HSE03 gives Ga substituting for Zn in CuZnAs [F-43m] (1 in 8) an average DOS within approximately ±0.4 eV of the Fermi level of 0.201 states/eV per atom.